DFT results

| Compound | Space group | Theory | Refractive index for 589 nm light polarised normal to the c axis | Index of refraction for c-polarized light (589 nm) |
|---|---|---|---|---|
| barium lutetium molybdenum oxide Ba6Lu2Mo3O18 | R-3m | r2SCAN shifted to the HSE06 gap | 2.29 | 2.23 |
| SnAs4Te7 | P-3m1 | r2SCAN+rVV10 shifted to the HSE06 gap | 4.57 | 5.77 |